Simulation summary

When orthorhombic AlYCs2O4 in Pca2_1, No. 29 is calculated with DFT-HSE06, the calculated energy band gap is 5.17 eV.